Calculated properties

When ThCr2Si2-type SmCo2P2 (+1.6% uniaxial strain along [001], other dimensions held) is calculated with SevenNet-0 (machine-learned potential), the strain-induced change in total energy is 1.521 meV atom⁻¹ and the uniaxial stress (+ tensile, − compressive) is 2.012 GPa.
We ran DFT (LDA) on ordered Si0.5Ge0.25Sn0.25 (Pmm2, no. 25) (+1.5% biaxial strain in the (001) plane) and found that its strain-induced change in total energy is 3.915 meV atom⁻¹ and its average of the two in-plane principal stresses (tension taken as positive) is 1.760 GPa.
We ran PET-OMat-S (machine-learned potential) on ordered Zr0.5Ti0.5PdSi (R3m, no. 160) (+1.6% biaxial strain in the (11-20) plane) and found that its strain-induced change in total energy is 6.417 meV atom⁻¹ and its average of the two in-plane principal stresses (tension taken as positive) is 3.539 GPa.
When RuCo2Ni (Cm) (+3% biaxial strain in the (010) plane) is calculated with PET-OMat-S (machine-learned potential), the strain-induced change in total energy is 22.04 meV atom⁻¹ and the average of the two in-plane principal stresses (tension taken as positive) is 9.881 GPa.
We ran PET-OMAD-S (machine-learned potential) on Ag1 In1 Se2 (R-3m, no. 166) (+2% uniaxial strain along [11-20], other dimensions held) and found that its strain-induced change in total energy is 2.726 meV atom⁻¹ and its uniaxial stress (+ tensile, − compressive) is 1.964 GPa.
We ran EAM (force field) on Co5 Ti1 (F-43m, no. 216) (+2.25% biaxial strain in the (001) plane) and found that its strain-induced change in total energy is 7.634 meV atom⁻¹ and its average of the two in-plane principal stresses (tension taken as positive) is 4.210 GPa.
We ran DFT-HSE06 on wolframite-type GaTaO4 (P2/c) (+3% biaxial strain in the (001) plane, other dimensions held) (remark: doubtful: two programs disagree under PBEsol) and found that its strain-induced change in total energy is 28.12 meV atom⁻¹.
When YP5 (P21/m) (+3% uniaxial strain along [100], other dimensions held) is calculated with MACE-MPA-0+D3(BJ) (machine-learned potential), the strain-induced change in total energy is 3.949 meV atom⁻¹ and the uniaxial stress (+ tensile, − compressive) is 2.179 GPa.
We ran MACE-MPA-0 (machine-learned potential) on Co3 Fe3 Mn1 Pt1 (Pmm2, no. 25) (+0.8% biaxial strain in the (010) plane) and found that its strain-induced change in total energy is 1.616 meV atom⁻¹ and its average of the two in-plane principal stresses (tension taken as positive) is 2.583 GPa.
We ran SevenNet-0 (machine-learned potential) on NbVRu3Si2 (R3m) (+3% biaxial strain in the (0001) plane) and found that its strain-induced change in total energy is 16.53 meV atom⁻¹ and its average of the two in-plane principal stresses (tension taken as positive) is 4.993 GPa.
We ran SevenNet-l3i5 (machine-learned potential) on As8 In1 Pb1 Si2 Zn4 (Amm2, no. 38) (+1% uniaxial strain along [010]) and found that its strain-induced change in total energy is 0.435 meV atom⁻¹ and its uniaxial stress (+ tensile, − compressive) is 0.568 GPa.
We ran SevenNet-l3i5+D3(BJ) (machine-learned potential) on Al1 Ga1 S2 Te1 (Pmm2, no. 25) (+4.5% shear strain between [100] and [001]) and found that its strain-induced change in total energy is 2.972 meV atom⁻¹ and its shearing stress (τ) is 0.850 GPa.
When ordered Zn0.5Hg0.5S0.5Se0.5 (P3m1, no. 156) (-3% biaxial strain in the (10-10) plane) is calculated with DFT-r2SCAN, the strain-induced change in total energy is 14.05 meV atom⁻¹ and the average of the two in-plane principal stresses (tension taken as positive) is -2.915 GPa.
When ordered Si0.125Ge0.875 (P-4m2, no. 115) (-1.5% uniaxial strain along [001]) is calculated with GFN1-xTB (tight binding), the strain-induced change in total energy is 1.164 meV atom⁻¹ and the uniaxial stress (+ tensile, − compressive) is -1.026 GPa.
When Al2 Cu4 Nb1 Ti1 (P4/mmm, no. 123) (+2% biaxial strain in the (001) plane, other dimensions held) is calculated with DFT-PBEsol (remark: doubtful), the strain-induced change in total energy is 9.446 meV atom⁻¹.
We ran PET-OMAD-S (machine-learned potential) on Zr2GeC MAX phase (P63/mmc, no. 194) (+2.25% biaxial strain in the (0001) plane) and found that its strain-induced change in total energy is 13.19 meV atom⁻¹ and its average of the two in-plane principal stresses (tension taken as positive) is 5.596 GPa.